First-principles data

phosphorus impurity in the Σ = 5 (001) twist grain boundary of bcc molybdenum, substituting for Mo, 2.01 solute atoms per nm²; LAK + Landauer transport (remark: the same calculation in r2SCAN missed its lab check on pure metals' clean boundaries; the solute changed the boundary's structure; may not be converged); segregation-induced change in GB specific resistance -0.020 fΩ m²; resistance–area product (RA) 1.17 fΩ m²; R̄ 58.2 %; Landauer G/A 0.4994 ×10¹⁵ S/m²
amorphous SiO₂ slab with 4.1 Si-bound CH₃ groups per nm² of surface, etch step (*O)2Si(CH3)2 + HF(g) + H2O(g) → (*O)2SiF(CH3) + CH4(g) + H2O(g) (HF replacing CH3, with H2O as the proton's relay), at the Si that starts bonded to O at 1.64, O at 1.65, C at 1.84 and C at 1.85 Å, whose 1.85 Å bond breaks, 1.45 nm² cell; r²SCAN+rVV10 (remark: this method missed its lab check on barriers; may include the release of crowding strain; one patch of a glass that a learned potential made; one site of one small amorphous model); activation energy Ea with respect to the adsorbed reactant state 1.96 eV; transition-state energy minus the sum of the isolated reactant energies 0.92 eV; activation energy of the reverse reaction starting from the adsorbed products 3.06 eV
polar dissociation of an isolated AlOBr molecule to AlBr⁺ and O⁻ by electron impact; ωB97M-V//ωB97X-D3(BJ) (remark: not checked against measurements); 0 K thermochemical limit for the reaction 11.83 eV
amorphous phase of Si₄O₅N₂, reaction Si-N + H2O → Si-OH + H-N of one molecule with one Si-N bond, at one 1.84 Å bond picked for a low transition state and for a low product, with the attacked Si bonded to 3 O and 1 N, and the leaving N to 3 Si at angles of 110° and 142° to the bond, in the product; r²SCAN+rVV10 (remark: a learned potential made the glass); Si–N distance for the scissile bond (attacked to departing atom) 3.58 Å; internuclear distance r between the attacked silicon and the oxygen of the attacking molecule 1.63 Å; O(molecule)–H(transferred) distance 1.63 Å; distance between the leaving-group nitrogen and the transferring hydrogen 1.03 Å
Ru(C₂H₄) adsorbate on Ru(101̄1); r²SCAN+rVV10//rev-vdW-DF2 (remark: the same calculation in rev-vdW-DF2 missed its lab check); E_f [reference phases: Ru(s), CH₄(g), H₂(g)] 1.68 eV
a-InGaO (In:Ga = 1:2), Ga atom (neighbours O at 1.86, 1.95, 2.04 and 2.20 Å; nearest metal In at 2.90 Å; 1.87 Å from the defect) with the most spin in its sphere at an O vacancy holding one H (charge 0; as H on metal; the missing O was bonded to 2 In and 1 Ga; nearest metals In at 1.8 Å, Ga at 1.9 Å, In at 2.4 Å, Ga at 3.2 Å and Ga at 3.3 Å); LAK on r²SCAN geometries (remark: a learned potential made the glass; it may ionize in a larger cell; this form is never the stable one in HSE06); atomic s spin population ρs in the PAW sphere 0.140 electrons; p-electron spin moment of the atom within its PAW sphere 0.091 electrons; atomic d spin population ρd within the PAW radius 0.002 electrons
gas-phase dissociative ionization e⁻ + ZnMe(OSiMe3) → Zn(OSiMe3) + CH3⁺ + 2 e⁻; r²SCAN-D4//ωB97X-D3(BJ) (remark: not checked against measurements); 0 K thermochemical limit for the reaction 13.22 eV
removal of one fluorine atom from an isolated CoF(CO) molecule to leave Co(CO); B2GP-PLYP-D3(BJ)//ωB97X-D3(BJ) (remark: not checked against measurements); bond dissociation energy (BDE) at 0 K 5.80 eV